Calculated properties

We ran SOGGA on Cs2LaScCd2S6 (space group C2/m, No. 12) (1 + 1 superlattice) and found that its electron effective mass m* is 1.05 mₑ.
We ran mTASK on RuPS (space group P2_1/c, No. 14) and found that its electron effective mass m* is 0.87 mₑ.
When LaGaSe2 (space group Pmn2_1, No. 31) is calculated with r2SCAN meta-GGA, the electron effective mass m* is 0.66 mₑ.
When GeHfO3 (space group R3m, No. 160) is calculated with r2SCAN meta-GGA, the electron effective mass m* is 0.64 mₑ.
When K2AlRhSeS3 (space group Cm, No. 8) (2 + 2 superlattice) is calculated with r2SCAN meta-GGA, the electron effective mass m* is 1.17 mₑ.
When BaSnN2 (space group I-42d, No. 122) is calculated with GLLB-SC, the electron effective mass m* is 0.35 mₑ.
We ran BLYP on powellite (calcium molybdate) and found that its electron effective mass m* is 2.67 mₑ.
We ran r2SCAN meta-GGA on Sr2SiGeO6 (space group Pmma) (2 + 2 superlattice) and found that its electron effective mass m* is 0.27 mₑ.
When K6OSeS (space group P-3m1, No. 164) (2 + 2 superlattice) is calculated with DFT (PBEsol), the electron effective mass m* is 0.31 mₑ.
We ran SOGGA on sodium metasilicate (Na2SiO3) (space group Cmc2_1, No. 36) and found that its electron effective mass m* is 0.46 mₑ.
When ordered Si0.5Ge0.5O2 (space group P222_1, No. 17) (4 + 4 superlattice) is calculated with MS0, the electron effective mass m* is 0.80 mₑ.
When lanthanum lutetium oxide (LaLuO3) (space group P2/m, No. 10) (1 + 1 superlattice) is calculated with HSE06 hybrid DFT, the electron effective mass m* is 0.51 mₑ.
We ran SG4 on titanium dioxide (TiO2) (space group I4_1/amd, No. 141) and found that its electron effective mass m* is 0.94 mₑ. Experimentally, TiO2 (anatase, I41/amd) has an electron mass of 1 m_e (approximate).
When ZrSnSe4 (space group I-4) is calculated with DFT (PBEsol), the electron effective mass m* is 0.68 mₑ.
When SnSeS (space group Pc, No. 7) (2 + 2 superlattice) is calculated with PBEsol+D3(BJ), the electron effective mass m* is 0.30 mₑ.
We ran DFT (PBEsol) on RbScS2 (space group R3m, No. 160) and found that its electron effective mass m* is 0.74 mₑ.